Relaxed structures from a DFT study of P on N's site at the threading edge (a-type) dislocation in GaN (P63mc)

They can include metastable forms and reference structures, such as a clean host or a free molecule. Learned potentials proposed many of the starting structures, and made any amorphous part.

The defect in the dipole's cell (Ga340N339P, charge -1, net moment 1 μB), relaxed in r2SCAN:
680
Lattice="27.1075 0 -0.0001 1.6682 27.6389 -0.0003 0 0 10.3674" pbc="T T T"
Ga 19.437 0.144 0.003
Ga 22.788 0.157 0
Ga 16.054 0.313 0.001
Ga 26.213 0.36 0.005
Ga 12.65 0.539 0.002
Ga 2.517 0.553 0.005
Ga 5.91 0.709 0.004
Ga 9.267 0.708 0.002
Ga 17.817 2.932 -0.001
Ga 21.123 2.877 0
Ga 24.441 2.933 0
Ga 0.714 3.097 0.002
Ga 4.134 3.299 0.002
Ga 11.053 3.313 -0.001
Ga 7.597 3.475 0.003
Ga 27.394 8.526 0
Ga 3.324 8.732 0
Ga 1.524 17.16 0
Ga 4.562 17.334 0.002
Ga 7.641 17.405 0
Ga 26.992 19.871 0.004
Ga 2.953 20.049 0.005
Ga 6.069 20.149 0.004
Ga 9.2 20.168 0.001
Ga 20.587 22.144 0.009
Ga 28.265 22.706 0.005
Ga 4.39 22.847 0.003
Ga 7.615 22.913 0.002
Ga 10.832 22.898 -0.001
Ga 22.776 24.955 0.002
Ga 26.292 25.257 0.01
Ga 2.588 25.457 0.005
Ga 5.937 25.599 0.003
Ga 9.244 25.644 0.002
Ga 12.547 25.579 -0.001
N 18.035 8.448 1.945
N 21.157 8.386 1.946
N 24.288 8.414 1.947
N 27.398 8.535 1.947
N 14.947 8.592 1.944
N 3.331 8.75 1.94
N 11.931 8.806 1.935
N 6.158 9.157 1.892
N 9.115 9.195 1.887
N 19.643 11.206 1.933
N 22.703 11.177 1.934
N 16.615 11.349 1.936
N 25.75 11.272 1.938
N 1.65 11.472 1.939
N 13.623 11.551 1.935
N 4.583 11.782 1.925
N 10.69 11.828 1.921
N 7.632 11.926 1.919
N 21.183 13.953 1.915
N 24.201 14.008 1.926
N 18.184 14.103 1.925
N 27.195 14.199 1.935
N 15.203 14.311 1.932
N 3.054 14.468 1.936
N 12.227 14.529 1.932
N 6.096 14.629 1.933
N 9.179 14.647 1.932
N 22.678 16.723 1.898
N 19.732 16.833 1.9
N 25.65 16.905 1.924
N 16.773 17.066 1.92
N 1.511 17.18 1.939
N 4.554 17.348 1.941
N 13.777 17.26 1.933
N 7.639 17.414 1.941
N 10.727 17.384 1.938
N 23.97 19.557 1.904
N 18.516 19.781 1.907
N 26.962 19.876 1.944
N 15.435 19.981 1.937
N 2.943 20.054 1.947
N 12.33 20.112 1.943
N 6.066 20.152 1.948
N 9.202 20.171 1.947
N 25.04 22.49 1.943
N 17.222 22.642 1.925
N 14.031 22.799 1.947
N 19.437 0.131 1.975
N 22.79 0.138 1.972
N 16.042 0.303 1.966
N 26.214 0.326 1.968
N 2.517 0.52 1.967
N 12.645 0.514 1.966
N 5.909 0.689 1.972
N 9.263 0.691 1.971
N 17.816 2.916 1.965
N 21.123 2.863 1.964
N 24.441 2.911 1.965
N 0.715 3.066 1.966
N 14.457 3.073 1.964
N 4.134 3.265 1.97
N 11.05 3.283 1.969
N 7.595 3.467 1.983
N 19.516 5.625 1.957
N 22.762 5.615 1.957
N 16.257 5.715 1.959
N 26.034 5.688 1.96
N 2.257 5.849 1.964
N 12.944 5.885 1.962
N 5.678 6.12 1.976
N 9.53 6.163 1.974
N 20.423 22.383 2.037
N 28.272 22.696 1.955
N 4.391 22.836 1.955
N 7.614 22.905 1.955
N 10.826 22.892 1.953
N 22.769 24.956 1.983
N 19.271 25.168 1.956
N 26.299 25.226 1.974
N 2.593 25.429 1.965
N 15.876 25.396 1.961
N 5.937 25.579 1.964
N 9.241 25.629 1.963
N 12.541 25.564 1.961
Ga 22.468 18.557 2.522
Ga 19.988 18.691 2.526
Ga 19.46 1.99 2.594
Ga 22.784 1.997 2.594
Ga 16.102 2.143 2.594
Ga 26.164 2.16 2.596
Ga 2.463 2.353 2.599
Ga 12.711 2.351 2.596
Ga 5.894 2.542 2.601
Ga 9.295 2.546 2.6
Ga 21.135 4.709 2.592
Ga 17.866 4.762 2.591
Ga 24.411 4.755 2.592
Ga 0.627 4.898 2.595
Ga 14.559 4.91 2.591
Ga 4.021 5.096 2.601
Ga 11.175 5.119 2.597
Ga 7.588 5.326 2.637
Ga 19.577 7.469 2.59
Ga 22.73 7.458 2.591
Ga 25.883 7.527 2.593
Ga 16.441 7.556 2.591
Ga 1.897 7.67 2.596
Ga 13.347 7.707 2.592
Ga 4.928 7.88 2.597
Ga 10.342 7.918 2.593
Ga 21.165 10.225 2.587
Ga 18.089 10.289 2.587
Ga 24.252 10.252 2.589
Ga 15.054 10.437 2.588
Ga 27.315 10.375 2.592
Ga 3.22 10.588 2.591
Ga 12.06 10.646 2.586
Ga 6.141 10.949 2.59
Ga 9.141 10.979 2.587
Ga 19.647 13.038 2.578
Ga 22.704 13.006 2.58
Ga 25.747 13.106 2.586
Ga 16.636 13.192 2.581
Ga 1.647 13.311 2.589
Ga 13.65 13.396 2.584
Ga 4.614 13.595 2.592
Ga 10.676 13.638 2.589
Ga 7.642 13.724 2.591
Ga 21.177 15.769 2.557
Ga 24.204 15.834 2.575
Ga 18.195 15.945 2.568
Ga 27.205 16.034 2.588
Ga 15.221 16.157 2.58
Ga 3.075 16.296 2.592
Ga 6.111 16.446 2.593
Ga 12.223 16.356 2.588
Ga 9.178 16.465 2.591
Ga 25.551 18.719 2.581
Ga 16.912 18.896 2.568
Ga 1.449 19.013 2.592
Ga 13.847 19.093 2.583
Ga 4.527 19.175 2.593
Ga 7.639 19.241 2.592
Ga 10.753 19.212 2.589
Ga 18.676 21.59 2.595
Ga 26.732 21.699 2.596
Ga 15.582 21.813 2.581
Ga 2.815 21.881 2.592
Ga 12.407 21.944 2.587
Ga 6.019 21.983 2.592
Ga 9.217 22.003 2.59
Ga 20.924 24.26 2.601
Ga 24.636 24.27 2.608
Ga 17.502 24.448 2.589
Ga 28.057 24.51 2.596
Ga 14.167 24.628 2.587
Ga 4.299 24.665 2.593
Ga 7.6 24.74 2.592
Ga 10.876 24.727 2.59
Ga 22.781 26.855 2.595
Ga 19.361 27.009 2.591
Ga 26.215 27.055 2.597
Ga 15.964 27.225 2.594
Ga 2.522 27.256 2.596
Ga 5.912 27.417 2.595
Ga 12.589 27.404 2.593
Ga 9.254 27.473 2.594
Ga 7.648 8.443 2.717
Ga 23.736 21.3 2.698
P 21.467 21.461 3.069
N 16.449 7.55 4.536
N 19.579 7.466 4.538
N 22.73 7.457 4.539
N 25.878 7.526 4.538
N 1.883 7.662 4.534
N 13.367 7.694 4.531
N 4.899 7.856 4.525
N 10.38 7.89 4.521
N 7.653 8.152 4.512
N 21.165 10.211 4.529
N 24.258 10.238 4.531
N 18.084 10.272 4.529
N 15.047 10.414 4.53
N 27.326 10.355 4.532
N 3.235 10.566 4.529
N 12.052 10.624 4.526
N 6.16 10.904 4.508
N 9.129 10.937 4.503
N 19.638 13.015 4.516
N 22.709 12.985 4.518
N 25.769 13.076 4.524
N 16.617 13.162 4.522
N 1.674 13.281 4.529
N 13.631 13.369 4.526
N 4.636 13.567 4.523
N 10.661 13.612 4.52
N 7.645 13.7 4.518
N 21.175 15.744 4.492
N 24.239 15.787 4.507
N 18.163 15.9 4.504
N 27.242 15.994 4.525
N 15.198 16.127 4.523
N 3.099 16.271 4.53
N 12.206 16.333 4.527
N 6.122 16.429 4.529
N 9.173 16.448 4.528
N 22.692 18.468 4.459
N 19.755 18.613 4.475
N 25.661 18.673 4.506
N 16.834 18.881 4.508
N 1.492 18.994 4.534
N 13.814 19.077 4.528
N 4.546 19.164 4.537
N 7.641 19.232 4.537
N 10.741 19.201 4.534
N 18.729 21.604 4.529
N 26.769 21.706 4.549
N 15.588 21.815 4.538
N 2.832 21.886 4.548
N 12.406 21.946 4.543
N 6.025 21.987 4.547
N 9.218 22.006 4.545
N 19.46 2.018 4.56
N 22.791 2.027 4.559
N 16.1 2.176 4.556
N 26.168 2.196 4.557
N 2.466 2.389 4.561
N 12.71 2.383 4.56
N 5.896 2.567 4.57
N 9.293 2.569 4.569
N 21.137 4.724 4.551
N 17.868 4.778 4.551
N 24.412 4.775 4.551
N 0.625 4.923 4.553
N 14.564 4.931 4.551
N 4.019 5.124 4.562
N 11.179 5.144 4.561
N 7.593 5.336 4.595
N 23.787 21.273 4.584
N 20.951 24.29 4.557
N 24.634 24.322 4.572
N 17.514 24.48 4.554
N 28.06 24.543 4.56
N 14.167 24.648 4.551
N 4.302 24.688 4.556
N 10.876 24.743 4.552
N 7.601 24.757 4.554
N 22.787 26.892 4.571
N 19.361 27.051 4.56
N 26.22 27.1 4.562
N 2.526 27.295 4.559
N 15.962 27.261 4.557
N 5.915 27.446 4.56
N 12.586 27.43 4.559
N 9.254 27.495 4.56
Ga 20.508 22.415 5.149
Ga 19.436 0.158 5.184
Ga 22.795 0.171 5.188
Ga 16.043 0.335 5.189
Ga 26.215 0.361 5.189
Ga 12.647 0.542 5.187
Ga 2.518 0.553 5.188
Ga 5.91 0.71 5.187
Ga 9.266 0.709 5.186
Ga 17.815 2.937 5.183
Ga 21.124 2.881 5.183
Ga 24.443 2.937 5.184
Ga 0.714 3.098 5.185
Ga 14.458 3.101 5.183
Ga 4.134 3.299 5.186
Ga 11.052 3.314 5.183
Ga 7.597 3.475 5.186
Ga 19.518 5.633 5.18
Ga 22.761 5.625 5.18
Ga 16.262 5.724 5.177
Ga 26.03 5.701 5.18
Ga 2.25 5.862 5.177
Ga 12.952 5.895 5.173
Ga 5.68 6.144 5.173
Ga 9.527 6.193 5.17
Ga 18.037 8.441 5.179
Ga 21.157 8.383 5.18
Ga 24.286 8.41 5.181
Ga 27.395 8.524 5.183
Ga 14.953 8.577 5.18
Ga 3.325 8.731 5.184
Ga 11.943 8.785 5.179
Ga 6.194 9.101 5.163
Ga 9.09 9.14 5.159
Ga 19.64 11.196 5.176
Ga 22.704 11.168 5.177
Ga 16.608 11.33 5.176
Ga 25.759 11.255 5.181
Ga 1.662 11.45 5.181
Ga 13.617 11.529 5.177
Ga 4.606 11.755 5.178
Ga 10.674 11.801 5.175
Ga 7.636 11.903 5.175
Ga 21.18 13.947 5.168
Ga 24.214 13.984 5.175
Ga 18.172 14.081 5.169
Ga 27.215 14.173 5.179
Ga 15.191 14.288 5.173
Ga 3.075 14.445 5.181
Ga 12.213 14.507 5.178
Ga 6.106 14.613 5.181
Ga 9.175 14.632 5.18
Ga 22.694 16.691 5.154
Ga 19.716 16.801 5.151
Ga 25.673 16.877 5.176
Ga 16.763 17.047 5.168
Ga 1.528 17.16 5.181
Ga 13.767 17.242 5.177
Ga 4.565 17.335 5.184
Ga 7.642 17.405 5.184
Ga 10.722 17.371 5.182
Ga 24.096 19.551 5.166
Ga 18.411 19.784 5.163
Ga 27 19.869 5.175
Ga 2.958 20.049 5.185
Ga 15.402 19.973 5.172
Ga 6.071 20.15 5.186
Ga 12.32 20.106 5.181
Ga 9.201 20.168 5.184
Ga 25.032 22.484 5.191
Ga 17.257 22.645 5.198
Ga 28.277 22.708 5.184
Ga 4.394 22.848 5.187
Ga 14.044 22.804 5.183
Ga 7.616 22.914 5.186
Ga 10.832 22.898 5.184
Ga 22.784 25.003 5.202
Ga 19.283 25.206 5.217
Ga 26.293 25.261 5.192
Ga 15.885 25.419 5.185
Ga 2.59 25.46 5.189
Ga 5.938 25.6 5.187
Ga 9.244 25.644 5.186
Ga 12.546 25.581 5.184
Ga 21.279 19.384 5.278
N 20.458 22.437 7.017
N 17.817 2.917 7.149
N 21.124 2.865 7.148
N 24.441 2.911 7.15
N 0.716 3.067 7.149
N 14.456 3.076 7.149
N 19.516 5.626 7.141
N 22.762 5.616 7.141
N 16.256 5.715 7.143
N 26.034 5.687 7.144
N 2.257 5.848 7.148
N 12.943 5.886 7.146
N 18.035 8.448 7.129
N 21.157 8.386 7.129
N 24.288 8.413 7.13
N 27.399 8.533 7.131
N 14.946 8.591 7.128
N 3.332 8.749 7.123
N 11.931 8.806 7.119
N 6.158 9.156 7.076
N 9.115 9.195 7.07
N 19.643 11.205 7.117
N 22.703 11.176 7.118
N 16.613 11.346 7.12
N 25.753 11.266 7.122
N 1.652 11.468 7.122
N 13.623 11.55 7.119
N 4.584 11.781 7.109
N 10.69 11.828 7.105
N 7.633 11.926 7.102
N 21.183 13.955 7.1
N 24.209 13.992 7.109
N 18.178 14.094 7.107
N 27.2 14.19 7.118
N 15.2 14.308 7.116
N 3.057 14.466 7.119
N 12.225 14.527 7.116
N 6.097 14.628 7.117
N 9.179 14.647 7.116
N 22.699 16.691 7.079
N 19.717 16.809 7.08
N 25.667 16.891 7.11
N 16.763 17.067 7.109
N 1.52 17.178 7.123
N 4.558 17.348 7.125
N 13.769 17.26 7.118
N 7.64 17.414 7.124
N 10.724 17.384 7.122
N 21.28 19.546 7.107
N 24.111 19.525 7.083
N 18.385 19.807 7.091
N 27.019 19.883 7.122
N 15.382 19.988 7.113
N 2.966 20.059 7.129
N 12.312 20.115 7.125
N 6.072 20.154 7.131
N 9.199 20.173 7.129
N 25.061 22.507 7.138
N 17.256 22.631 7.138
N 28.285 22.704 7.137
N 4.397 22.84 7.139
N 14.039 22.799 7.134
N 7.616 22.907 7.139
N 10.828 22.894 7.137
N 2.596 25.432 7.148
N 15.876 25.396 7.144
N 5.938 25.58 7.147
N 9.242 25.63 7.147
N 12.542 25.564 7.145
N 19.44 0.135 7.155
N 22.79 0.139 7.159
N 16.042 0.31 7.154
N 26.216 0.328 7.152
N 2.518 0.521 7.151
N 12.646 0.515 7.151
N 5.91 0.69 7.155
N 9.263 0.691 7.155
N 4.135 3.266 7.154
N 11.05 3.283 7.153
N 7.595 3.467 7.167
N 5.678 6.119 7.16
N 9.529 6.163 7.157
N 22.789 24.952 7.178
N 19.273 25.187 7.176
N 26.303 25.229 7.156
Ga 21.178 15.773 7.748
Ga 22.669 18.488 7.743
Ga 19.766 18.646 7.721
Ga 18.869 21.614 7.711
Ga 19.462 1.99 7.777
Ga 22.783 1.995 7.778
Ga 16.103 2.145 7.779
Ga 26.164 2.16 7.78
Ga 2.464 2.354 7.783
Ga 12.712 2.351 7.78
Ga 5.894 2.543 7.785
Ga 9.295 2.546 7.784
Ga 21.135 4.71 7.776
Ga 17.866 4.762 7.775
Ga 24.41 4.755 7.776
Ga 0.628 4.898 7.778
Ga 14.559 4.911 7.776
Ga 4.022 5.096 7.784
Ga 11.175 5.119 7.781
Ga 7.588 5.326 7.821
Ga 19.577 7.469 7.774
Ga 22.73 7.458 7.775
Ga 25.883 7.527 7.777
Ga 16.441 7.556 7.775
Ga 1.898 7.669 7.78
Ga 13.346 7.707 7.776
Ga 4.929 7.879 7.781
Ga 10.342 7.917 7.776
Ga 21.165 10.224 7.771
Ga 18.089 10.289 7.771
Ga 24.252 10.251 7.773
Ga 15.052 10.436 7.772
Ga 27.317 10.371 7.776
Ga 3.222 10.586 7.775
Ga 12.059 10.645 7.77
Ga 6.142 10.948 7.774
Ga 9.141 10.978 7.771
Ga 19.647 13.037 7.762
Ga 22.704 13.005 7.764
Ga 25.754 13.097 7.772
Ga 16.632 13.187 7.766
Ga 1.652 13.306 7.773
Ga 13.647 13.394 7.768
Ga 4.616 13.593 7.776
Ga 10.675 13.636 7.773
Ga 7.642 13.722 7.774
Ga 24.223 15.809 7.765
Ga 18.181 15.929 7.757
Ga 27.221 16.021 7.772
Ga 15.213 16.154 7.763
Ga 3.082 16.293 7.776
Ga 6.114 16.445 7.777
Ga 12.218 16.354 7.771
Ga 9.176 16.463 7.775
Ga 25.655 18.699 7.784
Ga 16.84 18.914 7.759
Ga 1.487 19.012 7.776
Ga 13.819 19.095 7.769
Ga 4.541 19.175 7.778
Ga 7.64 19.241 7.776
Ga 10.744 19.212 7.774
Ga 23.861 21.219 7.843
Ga 26.766 21.699 7.785
Ga 15.609 21.812 7.761
Ga 2.825 21.883 7.777
Ga 12.412 21.945 7.769
Ga 6.023 21.984 7.776
Ga 9.219 22.004 7.774
Ga 20.942 24.091 7.773
Ga 24.635 24.284 7.793
Ga 17.517 24.442 7.766
Ga 28.06 24.516 7.779
Ga 14.171 24.627 7.77
Ga 4.301 24.668 7.777
Ga 7.601 24.741 7.776
Ga 10.878 24.728 7.774
Ga 22.772 26.842 7.779
Ga 19.369 27.007 7.784
Ga 26.215 27.057 7.78
Ga 15.967 27.224 7.776
Ga 2.523 27.258 7.78
Ga 5.913 27.418 7.779
Ga 12.59 27.404 7.777
Ga 9.254 27.473 7.778
Ga 7.648 8.442 7.901
N 19.459 2.007 9.744
N 22.786 2.017 9.744
N 16.107 2.161 9.743
N 26.166 2.194 9.741
N 2.465 2.389 9.745
N 12.712 2.381 9.744
N 21.136 4.721 9.735
N 17.869 4.774 9.735
N 24.41 4.772 9.735
N 0.624 4.923 9.736
N 14.567 4.926 9.736
N 4.018 5.124 9.746
N 11.18 5.142 9.744
N 16.45 7.549 9.72
N 19.579 7.466 9.722
N 22.73 7.457 9.723
N 25.878 7.525 9.722
N 1.881 7.663 9.719
N 13.368 7.692 9.715
N 4.898 7.857 9.709
N 10.38 7.889 9.704
N 7.653 8.152 9.695
N 21.165 10.212 9.713
N 24.257 10.239 9.715
N 18.085 10.272 9.713
N 15.048 10.415 9.714
N 27.323 10.358 9.717
N 3.233 10.567 9.714
N 12.052 10.623 9.71
N 6.159 10.904 9.691
N 9.129 10.937 9.687
N 19.639 13.017 9.7
N 22.708 12.989 9.702
N 25.762 13.085 9.711
N 16.621 13.165 9.707
N 1.67 13.286 9.714
N 13.631 13.369 9.71
N 4.635 13.568 9.707
N 10.661 13.612 9.704
N 7.645 13.7 9.702
N 21.175 15.75 9.677
N 24.217 15.809 9.696
N 18.176 15.909 9.693
N 27.23 16.004 9.71
N 15.2 16.126 9.706
N 3.095 16.272 9.714
N 12.206 16.333 9.711
N 6.12 16.429 9.714
N 9.172 16.448 9.712
N 22.644 18.51 9.672
N 19.77 18.62 9.655
N 25.631 18.699 9.713
N 16.832 18.882 9.705
N 1.484 18.995 9.721
N 13.814 19.077 9.716
N 4.542 19.164 9.723
N 7.639 19.232 9.722
N 10.74 19.201 9.72
N 23.698 21.32 9.665
N 18.761 21.608 9.695
N 26.748 21.704 9.736
N 15.588 21.809 9.72
N 2.823 21.886 9.732
N 12.406 21.945 9.726
N 6.022 21.987 9.731
N 9.217 22.006 9.729
N 17.511 24.473 9.735
N 28.057 24.541 9.744
N 14.169 24.647 9.736
N 4.301 24.687 9.74
N 10.876 24.742 9.736
N 7.601 24.756 9.738
N 26.218 27.096 9.745
N 2.525 27.293 9.743
N 15.966 27.255 9.741
N 5.915 27.445 9.744
N 12.587 27.429 9.743
N 9.254 27.494 9.744
N 5.896 2.567 9.754
N 9.293 2.568 9.753
N 7.593 5.336 9.779
N 20.977 24.067 9.779
N 24.634 24.322 9.758
N 22.773 26.861 9.756
N 19.382 27.006 9.753
Ga 21.27 19.776 10.067
Ga 6.193 9.101 10.347
Ga 9.09 9.14 10.342
Ga 21.18 13.954 10.349
Ga 22.667 16.732 10.35
Ga 19.735 16.832 10.339
Ga 16.767 17.044 10.348
Ga 18.427 19.783 10.326
Ga 17.268 22.634 10.33
Ga 14.463 3.094 10.366
Ga 19.518 5.632 10.363
Ga 22.761 5.624 10.364
Ga 16.263 5.722 10.361
Ga 26.029 5.7 10.364
Ga 2.249 5.863 10.361
Ga 12.954 5.892 10.357
Ga 5.68 6.145 10.357
Ga 9.527 6.192 10.354
Ga 18.038 8.441 10.363
Ga 21.157 8.384 10.363
Ga 24.286 8.411 10.365
Ga 14.954 8.577 10.364
Ga 11.943 8.784 10.363
Ga 19.64 11.198 10.359
Ga 22.704 11.172 10.361
Ga 16.61 11.332 10.36
Ga 25.756 11.261 10.365
Ga 1.66 11.453 10.366
Ga 13.618 11.529 10.361
Ga 4.605 11.755 10.362
Ga 10.674 11.8 10.359
Ga 7.636 11.902 10.359
Ga 24.206 14 10.36
Ga 18.176 14.089 10.353
Ga 27.21 14.18 10.365
Ga 15.192 14.288 10.357
Ga 3.073 14.446 10.366
Ga 12.213 14.507 10.362
Ga 6.105 14.613 10.365
Ga 9.175 14.632 10.364
Ga 25.658 16.89 10.364
Ga 13.769 17.241 10.361
Ga 10.722 17.371 10.366
Ga 24.048 19.593 10.355
Ga 15.402 19.974 10.361
Ga 12.32 20.106 10.366
Ga 24.995 22.482 10.356
Ga 14.046 22.802 10.36
Ga 19.306 25.13 10.352
Ga 15.889 25.414 10.366
